Q: What does r²SCAN+rVV10 give for Fm-3m Ni(111) on R-3m YOF(0001) (remark: this method failed a lab check: work of separation)?
A: The work of separation W_sep is 0.553 J/m².

Q: What does r²SCAN+rVV10 give for I4/mmm TiAl3(001) on P213 CoSi(100)?
A: The work of separation W_sep is 3.62 J/m², the minimum distance across the interface d_min is 2.17 Å and the contact potential difference (CPD) is -0.310 eV.